First-principles data

## clean W(110) surface, C atom (bonded to H, 2 C and Ru, and to W of the surface) of intact adsorbed (benzene)(1,3-cyclohexadiene)ruthenium, surface coverage 0.88 nm⁻²
RPBE ΔSCF on r²SCAN+rVV10 geometries results
remark: its lab check passed, but had no case like this; partly dissociated, with a bond stretched by over 18%
BE(C 1s) relative to the Fermi edge with single-line experimental calibration: 284.47 eV